amorphous InGaZnO4 (cooled at 3 K/ps), Zn atom (bonded to 4 O; 3.27 Å from the defect) at interstitial H (charge +1; as a hydroxyl; nearest metals Zn at 2.5 Å, In at 2.6 Å, Ga at 2.9 Å, Zn at 2.9 Å and Zn at 3.1 Å) | r2SCAN meta-GGA (remark: such values missed their lab check; a learned potential made the glass; includes a lasting rearrangement of the glass) | ⁶⁷Zn quadrupolar coupling constant C_Q 21.3 MHz | asymmetry η<sub>Q</sub> of the quadrupole coupling tensor 0.41
a-InZnO (In:Zn = 1:3), Zn atom (bonded to 4 O; to 5 O without the defect; 2.11 Å from the defect) at an O vacancy holding two H (charge +2; as one H on metal and a hydroxyl; the missing O was bonded to 2 In and 2 Zn; nearest metals Zn at 1.8 Å, Zn at 2.3 Å, In at 2.5 Å, In at 2.6 Å and Zn at 2.8 Å) | HSE06 on r²SCAN geometries (remark: such values missed their lab check; a learned potential made the glass) | ⁶⁷Zn quadrupolar coupling constant C_Q 36.4 MHz
amorphous In-Ga-Zn oxide (In:Ga:Zn = 1:3:6), Zn atom (neighbours O at 1.87, 1.96 and 1.98 Å; H at 1.77 Å; nearest metal Zn at 2.91 Å; 1.72 Å from the defect) at an O vacancy holding one H (charge +1; as H on metal; the missing O was bonded to 1 Ga and 3 Zn; nearest metals Zn at 1.7 Å, Zn at 1.9 Å, Zn at 2.2 Å, Ga at 2.9 Å and Zn at 2.9 Å) | LAK on r²SCAN geometries (remark: such values missed their lab check; a learned potential made the glass) | ⁶⁷Zn quadrupolar coupling constant C_Q -18.4 MHz | asymmetry η<sub>Q</sub> of the quadrupole coupling tensor 0.26
amorphous multicomponent oxide with In, Ga and Zn cations in a mole ratio of 1:1:2, Zn atom (bonded to 3 O; to 4 O without the defect; 2.43 Å from the defect) at an O vacancy (charge 0; the missing O was bonded to 1 In and 3 Zn; nearest metals In at 1.6 Å, Zn at 1.8 Å, Zn at 2.3 Å, Zn at 2.4 Å and Ga at 3.6 Å) | HSE06 on r²SCAN geometries (remark: such values missed their lab check; a learned potential made the glass) | ⁶⁷Zn quadrupolar coupling constant C_Q 46.8 MHz
amorphous In-Ga-Zn oxide (In:Ga:Zn = 5:1:3), Zn atom (bonded to 3 O; to 4 O without the defect; 2.25 Å from the defect) at an O vacancy (charge 0; the missing O was bonded to 3 In; nearest metals In at 2.0 Å, Zn at 2.2 Å, In at 2.4 Å, In at 2.5 Å and In at 2.9 Å) | LAK on r²SCAN geometries (remark: such values missed their lab check; a learned potential made the glass; the structure isn't a minimum in HSE06; it may ionize in a larger cell) | ⁶⁷Zn quadrupolar coupling constant C_Q -23.3 MHz